Computed values

When the initial uptake of (cyclopentadienyl)tris(dimethylamido)hafnium with no inhibitor on Si(100)-(2×1), with one NH2 and one H on each dimer, and every NH2 on the same side of the row versus amorphous SiO2 with 4.1 OH per nm² (precursor pressure at the surface 10 Pa) is calculated with transition-state theory on ωB97M-V//r²SCAN+rVV10 (no better than guessing on published processes) (remark: r2SCAN+rVV10 missed its lab check on sticking probabilities; first steps on ideal surfaces, not a film's selectivity; one patch of a glass that a learned potential made; the slab has a lower form; this approach missed its lab check on selectivity), the log10 of the uptake rate on nitrided Si over that on SiO2 (150 °C) is -5.9, the log10 of the uptake rate on nitrided Si over that on SiO2 (250 °C) is -6.5 and the log10 of the uptake rate on nitrided Si over that on SiO2 (350 °C) is -6.9.